Computed values

Calculations on a pair made of tin on the indium site and an indium-site vacancy in indium gallium zinc oxide (InGaZnO4) (space group P2/m) (row-ordered Ga/Zn, charge state -1, S = 1/2, at the In site (6 O, average distance 2.19 Å) and the In site (6 O, average distance 2.19 Å), approximately C1 symmetry) with DD-PBE0 on HSE06 geometries yield a sum of Ga atomic spin populations of 0.00 electrons, a sum of In atomic spin populations of -0.01 electrons, a sum of O atomic spin populations of 1.00 electrons, a sum of Sn atomic spin populations of 0.00 electrons and a sum of Zn atomic spin populations of 0.01 electrons.